Simulation summary

Calculations on an O atom (bonded to 4 Zn; 3.50 Å from the defect) at an O vacancy (charge +2; the missing O was bonded to 4 Zn; nearest metals Zn at 2.1 Å, Zn at 2.6 Å, Zn at 2.7 Å, Zn at 2.8 Å and Zn at 3.4 Å) in Ga-Zn-O in the amorphous phase (Ga:Zn at. ratio 1:5) with r2SCAN (remark: not checked against measurements; a learned potential made the glass; without the cell's charged background, about 0.2 eV higher per unit of positive charge; with the core hole its sign may differ) yield an initial-state O 1s binding-energy shift (relative to its element's mean in the defect-free film) of 0.21 eV and an initial-state O 1s binding-energy shift (relative to the same atom without the defect) of -0.06 eV.

With r2SCAN+rVV10, we obtain for single Ca atom on free-standing graphene with a six-atom vacancy (one ring removed) whose 6 edge atoms are each terminated by one F (remark: this method missed its lab check) an energy relative to the free atom (at the transition state for passing through) of -2.26 eV, an energy relative to bulk Ca (at the transition state for passing through) of -0.02 eV and an energy relative to an adatom on the pristine sheet (at the transition state for passing through) of -1.07 eV.

With rev-vdW-DF2, we obtain for the bond-breaking step MoO2I2* → MoOI2* + O* on iodine-precovered molybdenum (110), 5.3 I nm⁻² (surface cell area 1.12 nm²) (remark: the barrier may be too high, as the path starts above the reactants' lowest state; the layer rearranges into a higher form than its reference, and a lower one may exist) a Mo-O distance in the transition state (breaking bond) of 2.50 Å, a magnitude of the transition state's imaginary frequency (rigid slab) of 89 cm-1, a net Bader charge on the adsorbate in the transition state of -2.23 e and a zero-point correction to the forward barrier of -0.02 eV.

With DD-PBE0 on HSE06 geometries, we obtain for Cd on Ga's site next to Zn on Ga's site in wurtzite GaN (P63mc) (charge -1, spin 1/2, about C1 symmetry, nucleus: Ga with 4 N at 1.92 to 1.96 Å, 3.54 Å from the atom with the most spin) (remark: the isotropic part lacks core polarization) an isotropic ⁶⁹Ga hyperfine coupling a of -21.8 MHz and an axial ⁶⁹Ga hyperfine coupling b (A∥ = a + 2b) of 0.44 MHz.

With ωB97X-D3(BJ), we obtain for the gas-phase reaction between AlH(CH3)2 and SiHCl yielding the insertion product AlH(SiHClCH3)(CH3) (remark: an atom bridges the metal and another atom in the product) a reaction entropy at 298 K and 1 bar of -170.9 J/(mol K) and a zero-point contribution to the reaction enthalpy of 14.9 kJ/mol.

With HSE06, we obtain for GaN (wurtzite), Be content 8.33% and Hf content 8.33% of cation sites (fully relaxed, single Ga40Be4Hf4N48 SQS, single domain) (remark: not checked against measurements) an elastic constant C11 of 339 GPa, an elastic constant C12 of 131 GPa, an elastic constant C13 of 107 GPa, an elastic constant C33 of 345 GPa and an elastic constant C44 of 92 GPa.

With transition-state theory on HSE06-D3(BJ)//r2SCAN+rVV10, we obtain for the etch step H(g) → H (on its neighbour C), with the surface's C-C parted (the first reaction of H• near the C-C back bond of (*C)2(*CH)CH) on diamond(100)-2×1 with two H per surface dimer, one on each atom (1.01 nm² surface cell) (remark: this method missed its lab check on barriers; another bond may react more easily; semilocal DFT tends to lower or remove radicals' barriers) a log10 of the rate of crossing the barrier in s⁻¹ (from the gas at 1 Torr, per free site, 25 °C) of -23.3, a log10 of the rate of crossing the barrier in s⁻¹ (from the gas at 1 Torr, per free site, 250 °C) of -11.3 and a log10 of the rate of crossing the barrier in s⁻¹ (from the gas at 1 Torr, per free site, 600 °C) of -4.9.

Calculations on the reaction SiCl3N(C(CH3)(NCH3))(CH3)* → Me-amd* + SiCl3* on Co/Si-terminated CoSi2(110) (Me-amd: N,N'-dimethylacetamidinate) with harmonic transition-state theory on rev-vdW-DF2 (remark: this method missed its lab check on barriers; the saddle is mainly another motion than the bond's breaking) yield a log10 of the backward rate constant in s⁻¹ (300 °C, per site at unit coverages) of -7.8 and a log10 of the reaction probability per collision from the gas (300 °C) of -7.3.